First-principles data

| crystal | case | functional | remark | O 1s core-level shift (CLS) from the mean O binding energy in the pristine film [eV] |
|---|---|---|---|---|
| low-density a-InGaZnO4 (ρ = 4.75 g/cm³) | O atom (neighbours Zn at 1.90 Å (which has 4 O), In at 2.07 Å (4 O), In at 2.08 Å (5 O); 2.93 Å from the defect) at interstitial H (charge -1; as H on metal; nearest metals In at 1.8 Å, Ga at 3.0 Å, Ga at 3.0 Å, In at 3.0 Å and Zn at 3.1 Å) | HSE06 ΔSCF on r2SCAN geometries | not checked against measurements; a learned potential made the glass; usually not the lowest form at this charge; without the cell's charged background, about 0.2 eV higher per unit of positive charge | -0.61 |